{"formula": "orthorhombic Sc₆Co₅Cu", "sg": "No. 71", "xc": "r²SCAN", "stiffness matrix element C44 [GPa]": 60.4, "stiffness matrix element C55 [GPa]": 64.0, "stiffness matrix element C66 [GPa]": 59.9}